DFT results

When triclinic Ga$_2$Ti$_2$O$_7$ in P$\bar{1}$, triclinic is calculated with r²SCAN, the magnetic moment is 0.00 μB per atom.
When trigonal Sc$_3$PtCu$_2$ in P$\bar{3}$m1, trigonal is calculated with r²SCAN, the magnetic moment is 0.00 μB per atom.
We ran r²SCAN on K2NiF4-type Sr$_2$VO$_4$ (remark: the magnetic order is undecided) and found that its magnetic moment is 0.14 μB per atom.
When orthorhombic CrO$_2$ (chromium dioxide) in Pnma, orthorhombic is calculated with r2SCAN+U, the magnetic moment is 0.67 μB per atom. As measured, CrO2 (P42/mnm) has a saturation moment per atom of 0.67 μB (approximate).
When trigonal Mg$_4$V$_2$O$_9$ in P$\bar{3}$c1, trigonal is calculated with r²SCAN, the magnetic moment is 0.00 μB per atom.
We ran r2SCAN+rVV10 on tetragonal RaSrTi$_2$O$_6$ in I4mm, tetragonal and found that its magnetic moment is 0.00 μB per atom.
We ran HSE06+D3 on PbSb2Te4 in R-3m and found that its magnetic moment is 0.00 μB per atom.
We ran r²SCAN on orthorhombic Sr$_4$In$_3$Ge in Pmm2, orthorhombic and found that its magnetic moment is 0.00 μB per atom.
We ran r2SCAN+U on orthorhombic CaMg$_{14}$NiO$_{16}$ in Pmmm, orthorhombic and found that its magnetic moment is 0.00 μB per atom.
We ran r²SCAN on orthorhombic ScSnH in Pnma, orthorhombic and found that its magnetic moment is 0.00 μB per atom.
When orthorhombic CoTaTe$_5$ in Cmcm, orthorhombic is calculated with r2SCAN+rVV10, the magnetic moment is 0.00 μB per atom.
When tetragonal BiSc(PO$_4$)$_2$ in I$\bar{4}$m2, tetragonal is calculated with HSE06, the magnetic moment is 0.00 μB per atom.